Simulation summary

compound, space group, system, method, remark, result
Ta4W, -, "(100) surface slab, ~7 Å thick ({210} of the parent cubic lattice)", WC, -, density of states within about 0.2 eV of the Fermi level 0.974 states/eV per atom
Rb2BaSn2Se4, No. 12, "Sb at the Se position (Sb_Se) (6-fold site), 1 out of 12", HSE06, doubtful: it includes the strain energy of another functional's geometry, substitution energy 2.0 eV
nickel disilicide, No. 139, "neutral Ni antisite on the Si site (Ni_Si), in-plane strain: -0.75% biaxial, plane: (001), cell size: 24 atoms, μ_Ni at the Ni-rich limit", PBEsol, -, formation energy -0.9 eV
In2S5, No. 12, -, PET-MAD-S 1.6+D3(BJ) (machine-learned potential), -, bulk modulus 23 GPa
GeSi6C6Sn, Cm, "neutral Li interstitial, 42-atom cell", r2SCAN, -, largest shift of a host atom 0.097 Å
pilsenite (Bi4Te3), -, "(11-20) slab, 4.5 Å thin film", r2SCAN, doubtful: it includes the strain energy of another functional's geometry, surface energy 0.3 J/m²
La6CSb2, -, "(111) surface slab, ~12 Å thick, indexed on the ordered crystal's axes, outermost La replaced by Sm", PBEsol, -, mean distance to the nearest neighbour 2.694 Å; height between the outermost atoms 8.525 Å; distance from a replaced site to the nearest atom of the rest of the film 2.404 Å
Ti2TaMoCo8, No. 25, "Mg at the Ti position (Mg_Ti) (next to 12 Co, 2 Ta and 2 Ti), 1 out of 4", PBEsol, -, density of states within about 0.4 eV of the Fermi level 1.462 states/eV per atom; spin polarisation near the Fermi level -14.07 %; net spin moment of the cell 7.457 μB; largest spin moment on one atom 0.582 μB